Simulation summary

[r²SCAN] monoclinic NbTi₄Zn in C2/m, #12: shear modulus = 48.9 GPa, Young's modulus = 129 GPa, Poisson ratio = 0.32, density = 5.82 g/cm³, hydrostatic bulk modulus = 120 GPa, universal anisotropy index = 1.9
[r²SCAN] orthorhombic HfSc₇ in Immm, #71: states at the Fermi level per eV per atom of its element (Sc 3d) = 0.91, states at the Fermi level per eV per atom of its element (Hf 5d) = 1.21
[r2SCAN+rVV10] triclinic C₉H₁₁BrN₂O₃ in P1̄, #2: elastic constant (C45) = 1.9 GPa, elastic constant (C46) = 0.4 GPa, elastic constant (C56) = 0.8 GPa
[r²SCAN] tetragonal Al₄MoNi₁₅ in P4/mmm, #123: formation energy = -0.3 eV per atom
[r2SCAN+rVV10] triclinic C₈H₂₄AsInSi₂ in P1̄, #2: nearest neighbours (C–H) = 1.09 Å, nearest neighbours (Si–C) = 1.87 Å, nearest neighbours (In–C) = 2.18 Å, nearest neighbours (Si–As) = 2.34 Å
[r2SCAN+U shifted to the HSE06 gap] tetragonal Ba₂GaMoO₆ in I4/mmm, #139: calculated onset above band gap = 1.66 eV, onset of direct absorption at 10 per μm = 3.27 eV, direct absorption at 589 nm = 0.32 per μm, efficiency of an ideal solar cell 0.5 μm thick by direct absorption = 3.1 %
[r2SCAN+rVV10] triclinic AuLa₃S₆ in P1̄, #2: elastic constant (C24) = -4.1 GPa, elastic constant (C25) = -6.7 GPa, elastic constant (C26) = -3.5 GPa, elastic constant (C34) = -6.4 GPa, elastic constant (C35) = -5.1 GPa, elastic constant (C36) = -0.9 GPa
[r2SCAN+rVV10] monoclinic HgMg₂Te₃ in Cc, #9: bulk modulus = 40 GPa